At the r²SCAN+rVV10 with HSE06 band edges level, the 2D heterostructure CaFI/In2Se3-oct shows a conduction-band offset (CaFI minus In2Se3-oct) of 3.63 eV.

At the r²SCAN+rVV10 level, Fm-3m Ag(100) on Pnnm FeP2(101) (remark: this method failed a lab check: work of separation) shows a work of separation (WoS) of 2.27 J m⁻².

According to r²SCAN+rVV10, Pnma Ni2Si(001) on P42/mnm MgF2(100) has a closest atomic contact across the interface of 2.05 Å and an interface dipole barrier of -0.0848 eV.

According to r²SCAN+rVV10, L10 NbIr(110)/hexagonal ZnS(10-10) [4H polytype] has a closest atomic contact across the interface of 2.39 Å and an interface dipole barrier of -0.226 eV.

At the r²SCAN+rVV10 with HSE06 band edges level, c-BN(110) with a tetragonal HfO2(100) overlayer shows a valence-band offset (HfO2 minus BN) of -1.58 eV and a conduction-band offset (HfO2 minus BN) of -1.07 eV.

At the r²SCAN+rVV10 level, P4/nmm SrHCl(101) on P21/c TaON(111) shows a work of separation (WoS) of 0.810 J m⁻², a closest atomic contact across the interface of 1.90 Å and an interface dipole barrier of -0.162 eV.

At the r²SCAN+rVV10 level, the 2D heterostructure PtSe2/MoTe2 shows a binding energy Eb of 16.1 meV/Å², an interlayer separation of 3.65 Å and an interfacial dipole step ΔV of 0.167 eV.

At the r²SCAN+rVV10 level, Pbam Ti9Se2(010) on Pm-3m KHgF3(100) shows a closest atomic contact across the interface of 1.83 Å and an interface dipole barrier of -0.359 eV.

At the HSE06 with r²SCAN's spin-orbit shift level, LaOBr on PtSeTe shows a calculated bandgap of PtSeTe of 1.13 eV and a calculated bandgap of LaOBr of 5.54 eV.

At the r²SCAN+rVV10 with HSE06 band edges level, TiS3 monolayer/Ni(111) (remark: the sheet didn't stay whole; this method failed a lab check: a barrier's change between two contacts, against spectra) shows a φBn of 0.198 eV and a φBp of 0.917 eV.

According to r²SCAN+rVV10, fcc Al(111)/monoclinic Al2Ge2O7(100) has a closest atomic contact across the interface of 1.73 Å and an interface dipole barrier of -1.58 eV.

At the r²SCAN+rVV10 level, monolayer PdS2 on Ir(111) (remark: the sheet didn't stay whole) shows an unrelaxed work of separation W_sep of 2.03 J m⁻², an interface distance d of 2.23 Å, a contact work function of 5.63 eV and a vacuum level (VL) shift due to the added sheet of -0.506 eV.

At the r²SCAN+rVV10 level, monoclinic Mg3P2O8(011)/hexagonal MoSe2(0001) shows a work of separation (WoS) of 0.182 J m⁻², a closest atomic contact across the interface of 2.84 Å and an interface dipole barrier of 0.0946 eV.

At the DFT-r2SCAN level, TiV3C4 (Pm-3m) shows a formation energy per atom of -0.63 eV per atom.

According to r²SCAN+rVV10 with HSE06 band edges, Pnma GeSe(100) on P3221 SiO2(01-11) has a valence-band offset (GeSe minus SiO2) of 3.84 eV and a conduction-band offset (GeSe minus SiO2) of -2.70 eV.

At the r²SCAN+rVV10 level, rhombohedral RbDyS2(10-14)/cuprite Cu2O(110) shows a work of separation (WoS) of 1.20 J m⁻², a closest atomic contact across the interface of 2.10 Å and an interface dipole barrier of -1.63 eV.

According to r²SCAN+rVV10 with HSE06 band edges, P-6m2 NbN(10-10) on I-42m Cu2HgSiTe4(001) (remark: this method failed a lab check: a barrier's change between two metals on one substrate) has a φBn of 0.618 eV and a φBp of 0.0752 eV.

At the r²SCAN+rVV10 with HSE06 band edges level, tetragonal BaSe3(001) with a cubic FeS2(100) overlayer shows a valence-band offset (FeS2 minus BaSe3) of 0.119 eV and a conduction-band offset (FeS2 minus BaSe3) of 0.501 eV.

At the r²SCAN+rVV10 with HSE06 band edges level, BiOCl on WSSe (remark: this method failed a lab check: barrier for holes) shows a valence-band offset (WSSe minus BiOCl) of 2.96 eV.

At the DFT-r2SCAN level, InZr on amorphous Al2O3 (remark: a learned potential made the glass) shows a vacuum WF of the gate electrode with the dielectric removed of 3.87 eV and an unrelaxed work of separation of 1.10 J m⁻².

At the DFT-r2SCAN level, a solid solution of zinc in aluminum at a temperature of 700 K shows a grain boundary segregation free energy of -0.159 eV, a GB segregation energy at the energetically preferred site of -0.212 eV and a ΔV per solute atom of -1.00 Å³.

According to r²SCAN+rVV10 with HSE06 band edges, trigonal Si3N4(10-10) with a cubic CeO2(110) overlayer has a valence-band offset (CeO2 minus Si3N4) of -1.81 eV and a conduction-band offset (CeO2 minus Si3N4) of -4.47 eV.

According to r²SCAN+rVV10, P42/mnm MgF2(100) on P-4m2 AlInP2(001) [zincblende (100)] has a work of separation (WoS) of 0.237 J m⁻², a closest atomic contact across the interface of 2.45 Å and an interface dipole barrier of -0.261 eV.

According to r²SCAN+rVV10, fcc Ag(110)/cubic GaSb(110), coincidence cell 4 (remark: this method failed a lab check: work of separation) has a work of separation (WoS) of 1.12 J m⁻².

According to r²SCAN+rVV10, trigonal ZrS2(0001)/hexagonal MoTe2(0001) has a work of separation (WoS) of 0.372 J m⁻², a closest atomic contact across the interface of 3.71 Å and an interface dipole barrier of 0.792 eV.

At the r²SCAN+rVV10 with HSE06 band edges level, cubic NiAl(110) on top of rhombohedral Ag3AsSe3(11-20) (remark: this method failed a lab check: a barrier's change between two metals on one substrate) shows a φBn of 0.944 eV and a φBp of 0.403 eV.

At the r²SCAN+rVV10 level, tetragonal MgF2(100)/cubic BeS(110) shows a work of separation (WoS) of 0.724 J m⁻², a closest atomic contact across the interface of 1.53 Å and an interface dipole barrier of -0.774 eV.

According to r²SCAN+rVV10 with HSE06 band edges, hexagonal Nb3Te4(10-10) on top of cubic CdTe(110) (remark: this method failed a lab check: a barrier's change between two metals on one substrate) has a φBn of 0.237 eV and a φBp of 1.05 eV.

At the r²SCAN+rVV10 with HSE06 band edges level, the 2D heterostructure SnS2/GaSe (remark: this method failed a lab check: barrier for holes) shows a valence-band offset (GaSe minus SnS2) of 1.02 eV.

According to HSE06 + SOC, the CdSe/Hg0.25Zn0.3125Cd0.4375Se0.8125Te0.1875 heterojunction on a (001) Zn0.125Cd0.875Se substrate has a conduction-band offset (Hg0.25Zn0.3125Cd0.4375Se0.8125Te0.1875 minus CdSe) of -0.0533 eV, a valence-band offset (CdSe minus Hg0.25Zn0.3125Cd0.4375Se0.8125Te0.1875) of -0.322 eV, a calculated bandgap of CdSe of 1.37 eV and a calculated bandgap of Hg0.25Zn0.3125Cd0.4375Se0.8125Te0.1875 of 0.999 eV.

At the r²SCAN+rVV10 level, bcc Nb(100)/hexagonal GaN(10-10) shows a closest atomic contact across the interface of 2.13 Å and an interface dipole barrier of -0.358 eV.

According to r²SCAN with hybrid band edges, amorphous B2Ca2O5 on 4H-SiC (remark: a learned potential made the glass; this method failed a lab check: barrier for electrons) has a conduction band offset (CBO, barrier for electrons) of 0.968 eV.